Calculated properties

tetragonal Fe6PtPdNi2 (110) surface (space group P4mm, #99), 3.7 Å slab; HSEsol; calculated band-gap energy: 0.0 eV
monoclinic In2S2Se (001) surface (space group C2/c, #15), 8.9 Å slab; PET-OMAD-S (machine-learned potential); γ_surf: 0.0 J/m2